| Formula | Symmetry | Functional | ΔE_f [eV atom⁻¹] |
|---|---|---|---|
| Bi₂PtO₆ | P321, no. 150 | r2SCAN+rVV10 | -1.0 |